First-principles data

hydroxyl-covered monoclinic ZrO2(-111) with a bridging OH density of 4.5 × 10¹⁴ cm⁻², C atom (in C6H6N; bonded to H and 2 C; one of 4 alike) of the adsorbed product of the step OH* + aniline → NHPh* + H2O, coverage 0.75 per nm²
functional: r²SCAN ΔSCF on r²SCAN+rVV10 geometries
remark: its lab check passed, but had no case like this; the product may have lower forms
core-level C 1s binding energy (from the vacuum level of the adsorbate-free surface, calibrated to one measured line): 288.78 eV

isolated neutral In–Ba atom pair, lowest electronic state found, relative to the separate atoms
functional: scalar-relativistic LDA
remark: not checked against measurements
interaction energy (1.4 Å apart): 61.22 eV
interaction energy (1.5 Å apart): 42.78 eV
interaction energy (1.6 Å apart): 29.96 eV
interaction energy (1.8 Å apart): 14.59 eV
interaction energy (2 Å apart): 6.881 eV
interaction energy (2.2 Å apart): 2.988 eV

an isolated pair of neutral N and Cd atoms, lowest electronic state found, spin-unrestricted
functional: scalar-relativistic r²SCAN
expectation value of S² (0.45 Å apart): 0.76
expectation value of S² (0.5 Å apart): 0.76
expectation value of S² (0.6 Å apart): 0.76
expectation value of S² (0.7 Å apart): 0.76
expectation value of S² (0.8 Å apart): 0.75
expectation value of S² (0.9 Å apart): 0.75

H2 on the (110) surface of molybdenum precovered with 1.7 (CH3)3CN species per nm², 1.75 nm² cell
functional: rev-vdW-DF2
remark: this method missed its lab check on clean surfaces
adsorption energy (negative if bound): -0.39 eV

reaction Al(dmap)I* → Al(dmap)* + I* on Al-terminated θ-CuAl2(001), dmap: 1-dimethylamino-2-propoxide
functional: r²SCAN+rVV10//rev-vdW-DF2
remark: the same calculation in rev-vdW-DF2 missed its lab check
activation barrier from the adsorbed reactant: 0.38 eV

uncovered (111) face of iridium, surface Ir atom (bonded to 9 Ir, and to Br of the adsorbate; level with the adsorbate-free surface's top heavy atom; one of 3 alike) beside reacted HBr (split into Br (on Ir) and H (on Ir)), coverage 0.98 per nm²
functional: r²SCAN on r²SCAN+rVV10 geometries
remark: other products may be lower
Bader charge of Ir (ground state): 0.01 e
Bader charge of Ir (with the core hole, counting its charge): -0.14 e

wet-chemical oxidation of the Ge-Ge bond in a GeH2(OH)-GeH3 cluster representing germanium by aqueous PAA (peracetic acid), 3 further explicit waters, etchant at 1 mol/L, multistep oxidation
functional: LC-ωPBE-D3(BJ)/SMD//B3LYP-D4
remark: this method missed its lab check
Gibbs energy of the reactant complex relative to the separated reactants (25 °C): 20.5 kJ/mol
Gibbs energy of the first transition state relative to the separated reactants (Ge-O forms and 4 H transfers, 25 °C): 76.9 kJ/mol
Gibbs energy of the intermediate relative to the separated reactants (adduct, 25 °C): 21.2 kJ/mol
Gibbs energy of the second transition state relative to the separated reactants (Ge-O forms, Ge-Ge breaks, O-O breaks and 4 H transfers, 25 °C): 135.2 kJ/mol
Gibbs energy of the product complex relative to the separated reactants (25 °C): -360.8 kJ/mol

amorphous oxide with a metal composition of In:Ga:Zn = 4:2:3, O atom (bonded to 1 In, 1 Ga and 1 Zn; 3.24 Å from the defect) at an O vacancy holding one H (charge -1; as H on metal; the missing O was bonded to 1 In, 1 Ga and 1 Zn; nearest metals Zn at 1.8 Å, In at 1.8 Å, In at 2.8 Å, In at 2.9 Å and Ga at 3.1 Å)
functional: HSE06 on r²SCAN geometries
remark: such values missed their lab check; a learned potential made the glass; metals trap two of the electrons, and in HSE06 such forms are almost never as stable as charge +1
quadrupole coupling C_Q of ¹⁷O: 4.15 MHz

the gas-phase dissociation NbFCl4 → NbFCl3 + Cl
functional: r²SCAN-D4//ωB97X-D3(BJ)
remark: not checked against measurements
bond dissociation energy at 0 K: 3.32 eV

ZnF2 (110), reaction Zn(NMe2)* + F* + Ga(NMe2)3(g) → Zn(NMe2)2* + GaF(NMe2)2(g) at a top Zn atom (originally bonded to 5 F), 1.65 nm² cell
functional: ωB97M-V//r²SCAN+rVV10
remark: not checked against measurements; a state may be metastable
reaction energy of the ligand's uptake: 0.31 eV

gas-phase reaction ZnCl(OEt) → ZnHCl + MeCHO
functional: transition-state theory on ωB97M(2)//PBE0-D3(BJ)
remark: not checked against measurements
log10 of the high-pressure rate constant in s⁻¹ (200 °C): -3.4
log10 of the high-pressure rate constant in s⁻¹ (300 °C): -0.5
log10 of the high-pressure rate constant in s⁻¹ (400 °C): 1.6

otherwise H-covered Si(001)-2×1, with one Sb atom just under the site, reaction SiHCl3(g) → SiHCl2* + Cl* (dissociative adsorption) at the two atoms of one dimer (bare Si and bare Si), 2.36 nm² cell
functional: transition-state theory on HSE06-D3(BJ)//r²SCAN+rVV10
remark: r2SCAN+rVV10 missed its lab check on barriers; a lower path may exist
log10 of the rate constant of crossing the barrier in s⁻¹ (from the adsorbed state, 800 °C): 10.7
log10 of the rate constant of crossing the barrier in s⁻¹ (from the adsorbed state, 1000 °C): 10.9

Ga vacancy (V_Ga) near the heterojunction of pseudomorphic Al0.5Ga0.5N with GaN(0001), 6.0 Å into the Al0.5Ga0.5N from interface 2, the N face, (000-1), of GaN against Al0.5Ga0.5N, at a site bonded to 4 N
functional: hybrid DFT (HSE06)
remark: one site in one model; the defect moves or rebonds away from this site
net spin moment (charge state +3): 0.00 μB
shortest distance across the vacancy, N-N (charge state +3): 1.26 Å

an isolated pair of neutral I and Hf atoms, lowest electronic state found
functional: scalar-relativistic r²SCAN
highest occupied orbital energy (0.4 Å apart): -4.98 eV
highest occupied orbital energy (0.45 Å apart): -3.21 eV
highest occupied orbital energy (0.5 Å apart): -2.97 eV
highest occupied orbital energy (0.6 Å apart): -4.60 eV
highest occupied orbital energy (0.7 Å apart): -4.19 eV
highest occupied orbital energy (0.8 Å apart): -3.97 eV

reaction Al(CH3CH(CH2)CH3)2(N(CH3)2)* → Al(CH3CH(CH2)CH3)2* + N(CH3)2* on Al-terminated γ-TiAl(110)
functional: harmonic transition-state theory on optB88-vdW//rev-vdW-DF2
remark: the same calculation in rev-vdW-DF2 missed its lab check on barriers
log10 of the forward rate constant in s⁻¹ (200 °C): 6.6
log10 of the forward rate constant in s⁻¹ (300 °C): 7.8
log10 of the forward rate constant in s⁻¹ (400 °C): 8.6
log10 of the backward rate constant in s⁻¹ (300 °C, per site at unit coverages): 7.6
log10 of the reaction probability per collision from the gas (300 °C): 0.0

bare TiN(100), reaction MoO2Cl2 → MoO2Cl* + Cl* at a full inhibitor layer of ethanethiol (bound by EtSH → C2H5S* + ½ H2; 5.0 per nm²), 1.78 nm² cell, gas at 10 Pa
functional: transition-state theory on rev-vdW-DF2//r²SCAN+rVV10
remark: not checked against measurements; from a constrained structure, not a true saddle; other bonds change too; the product can fall back, so it assumes a further step that takes 1 s; with estimated vibrations
log10 of the net rate per site in s⁻¹, ignoring competing reactions (250 °C): -0.9
log10 of the net rate per site in s⁻¹, ignoring competing reactions (400 °C): -3.9
log10 of the net rate per site in s⁻¹, ignoring competing reactions (550 °C): -5.7

a-Si3N4 with 4.3 NH2/nm² and 4.3 NH/nm², reaction N-H* + MoOF4 → N-MoF4(OH)*, 1.16 nm² cell, gas at 10 Pa
functional: transition-state theory on r²SCAN+rVV10
remark: this method missed its lab check on sticking probabilities; a higher saddle may lie on the way; an electron probably moves on adsorption; its edge-sharing tetrahedra may be unusually reactive; one patch of a glass that a learned potential made; the product can fall back, so it assumes a further step that takes 1 s; the saddle may be that of another motion; the slab has a lower form; with estimated vibrations
log10 of the net rate per site in s⁻¹, ignoring competing reactions (150 °C): -14.0
log10 of the net rate per site in s⁻¹, ignoring competing reactions (250 °C): -11.4
log10 of the net rate per site in s⁻¹, ignoring competing reactions (350 °C): -10.9
log10 of the net rate per site in s⁻¹, ignoring competing reactions (450 °C): -11.1

Ti-site W in amorphous Ti42C17N41, mean over sites
functional: DFT (r2SCAN)
remark: not checked against measurements; a learned potential made the glass; sites were chosen for an easy hop of the host's atom
binding energy to a neighbouring Ti vacancy (positive if they attract): 0.11 eV
barrier to hop into a neighbouring Ti vacancy: 2.13 eV
activation energy of the vacancy hop relative to Ti's own (barrier difference less binding): 0.61 eV

Br loss from NHBr⁺ to give NH⁺ in the gas phase
functional: ωB97M-V//ωB97X-D3(BJ)
remark: not checked against measurements; a ground state's spin is unsure
dissociation energy at 0 K: 5.37 eV

amorphous oxide with a metal composition of In:Ga:Zn = 4:1:1, In atom (with a share of the trapped electrons; neighbours O at 2.10, 2.22, 2.28 and 2.31 Å; nearest metal Ga at 2.90 Å; 1.8 Å from the defect) at an O vacancy (charge 0; the missing O was bonded to 3 In and 1 Ga; nearest metals Ga at 1.5 Å, In at 1.8 Å, In at 2.3 Å, In at 2.8 Å and In at 3.8 Å)
functional: HSE06 ΔSCF on r²SCAN geometries
remark: not checked against measurements; a learned potential made the glass
core-level In 3d binding-energy shift (relative to its element's mean in the defect-free film): -0.11 eV

4H-SiC (space group #186), F-F pair (F_{i}–F_{i}), 4H polytype, charge -1, spin 1/2, about Cs symmetry, nucleus: C with 4 Si at 1.85 to 1.89 Å, 2.65 Å from the atom with the most spin, mean of 2 alike
functional: PBEsol on HSE06 geometries
remark: this charge is never the stable one
isotropic ¹³C hyperfine coupling a: 25.5 MHz
axial ¹³C hyperfine coupling b (A∥ = a + 2b): 3.96 MHz
net spin on the atom (in its Voronoi cell): 0.040 electrons

reaction RuCp2* + O* → Ru(cyclo[CCHCHCHCH])(Cp)* + OH* on Ru(10-11)
functional: harmonic transition-state theory on r²SCAN+rVV10//rev-vdW-DF2
remark: the same calculation in rev-vdW-DF2 missed its lab check on barriers
log10 of the forward rate constant in s⁻¹ (200 °C, per site at unit coverages): 2.7
log10 of the forward rate constant in s⁻¹ (300 °C, per site at unit coverages): 4.5
log10 of the forward rate constant in s⁻¹ (400 °C, per site at unit coverages): 5.7
log10 of the backward rate constant in s⁻¹ (300 °C, per site at unit coverages): -18.2

gas-phase DEA reaction InFI2 + e⁻ → InI2 + F⁻
functional: r²SCAN-D4//ωB97X-D3(BJ)
remark: not checked against measurements
thermochemical threshold energy at 0 K: 1.11 eV

isolated neutral Ne–P atom pair, lowest electronic state found, classical scattering by the repulsive part of the potential, by centre-of-mass energy
functional: scalar-relativistic Hartree-Fock
remark: not checked against measurements
momentum-transfer cross section (at 100 eV): 2.22 Å²
momentum-transfer cross section (at 300 eV): 1.29 Å²
momentum-transfer cross section (at 1000 eV): 0.548 Å²
momentum-transfer cross section (at 3000 eV): 0.218 Å²